copper (Cu) (space group No. 225), (111) cleavage through a layer of substitutional S on Cu sites, 6.03 S atoms/nm² (1 per 3 primitive surface cells), charge-neutral supercell, cleaved between atomic layers 2.06 Å apart by r2SCAN+rVV10 on r2SCAN geometries (remark: the same calculation in r2SCAN missed its lab check) => change in relaxed work of separation per S atom (bulk-to-surface segregation energy, negative if embrittling) -1.62 eV, relative change in relaxed cleavage energy compared with the pristine crystal -42.1 %